[PET-OMat-S (machine-learned potential)] hexagonal ordered Hf₀.₂₅Zr₀.₇₅ (space group P-6m2), point defect Zr_Hf (q = 0), 36-atom simulation cell, Zr-rich chemical potentials: ΔEf = 0.00 eV
[PBE] tetragonal Zn₂SiO₄ (zinc silicate) (space group I-42d), point defect V_Zn (q = 0), 28-atom supercell, referenced to the pure elements: ΔEf = 6.14 eV
[PET-OMAD-S (machine-learned potential)] tetragonal BaPtSi₃ (space group I4mm), point defect Cᵢ (q = 0), 25-atom supercell, referenced to the pure elements: ΔEf = 1.41 eV
[rev-vdW-DF2] TaB (space group Cmcm), neutral B interstitial, 28-atom cell, Ta-rich (remark: doubtful: it includes the strain energy of another functional's geometry): ΔEf = 5.69 eV
[PET-OMat-S (machine-learned potential)] monoclinic ordered InP₀.₈Sb₀.₂ (space group Cm), point defect V_P (q = 0) (site 1 of 4), 30-atom supercell, referenced to the pure elements: ΔEf = 2.19 eV
[PBEsol] hcp hafnium (space group P6₃/mmc), point defect Nᵢ (q = 0), 36-atom supercell, referenced to the pure elements: ΔEf = -4.30 eV
[PET-OMat-S (machine-learned potential)] In6AsSb5 (space group P3m1), neutral Sb-on-In antisite (site 6 of 6), 36-atom cell, from the pure elements: ΔEf = 1.17 eV
[optB88-vdW] tetragonal AgCuIn₄ (space group I422), point defect V_In (q = 0), 24-atom supercell, referenced to the pure elements (remark: doubtful: it includes the strain energy of another functional's geometry): ΔEf = 0.29 eV
[PET-OMAD-S (machine-learned potential)] tetragonal HfTa₂C₃ (space group I4/mmm), point defect Hf_Ta (q = 0), 30-atom supercell, referenced to the pure elements: ΔEf = -0.87 eV
[PET-MAD-S 1.6 (machine-learned potential)] rhombohedral AuCuSn₂ (space group R3), point defect V_Cu (q = 0) (site 3 of 3), 24-atom supercell, referenced to the pure elements: ΔEf = 0.36 eV
[r2SCAN] orthorhombic ordered Ta₀.₅Nb₀.₅C (space group Pmma), point defect Nb_Ta (q = 0), 32-atom supercell, referenced to the pure elements (remark: doubtful: it includes the strain energy of another functional's geometry): ΔEf = 0.09 eV
[AM05] WZ gallium arsenide, point defect Fᵢ (q = 0), 36-atom simulation cell, As-rich chemical potentials (remark: doubtful: it includes the strain energy of another functional's geometry): ΔEf = -1.73 eV
[vdW-DF-C09] CuPt-ordered InGaAs2 (space group R3m), neutral As-on-Ga antisite, 28-atom cell, from the pure elements (remark: doubtful: it includes the strain energy of another functional's geometry): ΔEf = 1.86 eV
[r2SCAN] SnSi4C5 (space group Cm), neutral F interstitial, 30-atom cell, from the pure elements (remark: doubtful: it includes the strain energy of another functional's geometry): ΔEf = 1.30 eV
[MACE-MPA-0 (machine-learned potential)] 1T-titanium diselenide (space group P-3m1), point defect V_Ti (q = 0), 27-atom simulation cell, Se-rich chemical potentials (remark: doubtful: it includes the strain energy of another functional's geometry): ΔEf = 1.84 eV
[SevenNet-0+D3(BJ) (machine-learned potential)] rutile-type silica, point defect Fᵢ (q = 0), +1.2% biaxial (001) strain, 24-atom supercell, Si-rich conditions: ΔEf = 3.28 eV